Calculated properties

## Mn2CrC (Cmcm, No. 63)
PBEsol+DMFT results
theoretical electronic band gap: 0.00 eV